First-principles data

Calculations on Sc4IrCoNi2 (R-3m) with vdW-DF2 (remark: doubtful: it includes the strain energy of another functional's geometry) yield an energy of formation of -0.7 eV/atom.
With r2SCAN+D3(BJ), we obtain for SrO4 (P2/m) (remark: doubtful: two programs disagree under rev-vdW-DF2) a lattice constant c of 6.090 Å.